Simulation summary

| formula | system | method | remark | net s spin on the atom (in its PAW sphere) [electrons] | net p spin on the atom (in its PAW sphere) [electrons] | net d spin on the atom (in its PAW sphere) [electrons] |
|---|---|---|---|---|---|---|
| reduced-density amorphous InGaZnO4 (ρ = 5.24 g cm⁻³) | Ga atom (neighbours O at 1.85, 1.87 and 1.89 Å; nearest metal Zn at 2.84 Å; 1.78 Å from the defect) with the most spin in its sphere at an O vacancy (charge +1; the missing O was bonded to 2 Ga and 1 Zn; nearest metals Zn at 1.8 Å, Ga at 1.8 Å, Ga at 2.8 Å, Ga at 3.7 Å and In at 3.9 Å) | LAK on r2SCAN geometries | a learned potential made the glass; this form is never the stable one in HSE06 | 0.111 | 0.109 | 0.001 |